Simulation summary

DFT (r2SCAN) run on Rb3ScNb2O8 (P-3m1) finished: 2p-projected electron count per O site in the occupied bands = 4.9, normalized first moment of the occupied O 2p projected density of states about the VBM = -1.49 eV
DFT (r2SCAN) run on TlSiF₅ (Imm2) finished: 2p-projected electron count per F site in the occupied bands = 5.6, normalized first moment of the occupied F 2p projected density of states about the VBM = -3.17 eV
DFT (r2SCAN) run on BaTeF6 (C2/m) finished: 5p-projected electron count per Ba site in the occupied bands = 5.9, normalized first moment of the occupied Ba 5p projected density of states about the VBM = -10.76 eV, 5s-projected electron count per Te site in the occupied bands = 1.8, normalized first moment of the occupied Te 5s projected density of states about the VBM = -7.72 eV, 5p-projected electron count per Te site in the occupied bands = 1.3, normalized first moment of the occupied Te 5p projected density of states about the VBM = -5.96 eV
r²SCAN+rVV10 run on C₅H₉NO₂ (P2₁2₁2₁) finished: 2p-projected electron count per N site in the occupied bands = 3.6, normalized first moment of the occupied N 2p projected density of states about the VBM = -6.47 eV
DFT (r2SCAN) run on LiEuGdS₃ (C2/m) finished: 3p-projected electron count per S site in the occupied bands = 4.8, sulfur 3p band centre (filled states only, Fermi level at zero) = -3.80 eV
DFT (r2SCAN) run on La₆Rh₃Zn (P2₁/m) finished: 5d-projected electron count per La site in the occupied bands = 2.1, lanthanum 5d band centre (filled states only, Fermi level at zero) = -1.84 eV, 4f-projected electron count per La site in the occupied bands = 0.2, lanthanum 4f band centre (filled states only, Fermi level at zero) = -2.05 eV, 4d-projected electron count per Rh site in the occupied bands = 8.3, rhodium 4d band centre (filled states only, Fermi level at zero) = -2.74 eV
r²SCAN+rVV10 run on CsK₂CdCl₅ (Immm) finished: 5p-projected electron count per Cs site in the occupied bands = 6.0, normalized first moment of the occupied Cs 5p projected density of states about the VBM = -6.19 eV, 3p-projected electron count per K site in the occupied bands = 6.0, normalized first moment of the occupied K 3p projected density of states about the VBM = -11.42 eV, 4d-projected electron count per Cd site in the occupied bands = 10, normalized first moment of the occupied Cd 4d projected density of states about the VBM = -6.47 eV
r²SCAN+U run on NiTiAsO₆ (P-31c) finished: 4p-projected electron count per As site in the occupied bands = 1.1, normalized first moment of the occupied As 4p projected density of states about the VBM = -5.76 eV, 2p-projected electron count per O site in the occupied bands = 4.9, normalized first moment of the occupied O 2p projected density of states about the VBM = -2.96 eV